Computed values

According to GGA-PBEsol, LuNbO$_4$ (P2$_1$, No. 4) (remark: doubtful) has a hole mass (harmonic mean over directions) of 2.174 m_e.
According to LDA, K5AgSe3 (P-62m) (remark: doubtful) has a hole mass (harmonic mean over directions) of 4.149 m_e.
According to PBE+rVV10L, InGaAlAs$_3$ (Imm2, No. 44) (remark: doubtful: the gap is so narrow that the bands may be inverted) has a hole mass (harmonic mean over directions) of 0.055 m_e.
According to GGA-PBEsol, YSc$_2$Ga$_3$N$_6$ (C2, No. 5) (+1.5% biaxial strain parallel to (010)) has a hole mass (harmonic mean over directions) of 0.403 m_e, an energy relative to the unstrained cell of 6.041 meV/atom and a mean in-plane stress, positive in tension of 5.964 GPa.
At the r2SCAN+rVV10 level, ScYO$_3$ (R32, No. 155) (remark: doubtful) shows a hole mass (harmonic mean over directions) of 1.943 m_e.
At the revTPSS level, InGa$_2$Al$_2$P$_5$ (Imm2, No. 44) (-1.2% biaxial strain parallel to (010)) shows a hole mass (harmonic mean over directions) of 0.280 m_e.
At the rev-vdW-DF2 level, SnGe$_7$S$_2$Se$_6$ (Pm, No. 6) (+1.6% biaxial strain parallel to (001)) shows a hole mass (harmonic mean over directions) of 0.605 m_e, an energy relative to the unstrained cell of 3.048 meV/atom and a mean in-plane stress, positive in tension of 1.352 GPa.
At the GGA-PBEsol level, LiCoOSe (R3m, No. 160) (P = 6 GPa) (remark: doubtful) shows a hole mass (harmonic mean over directions) of 3.021 m_e.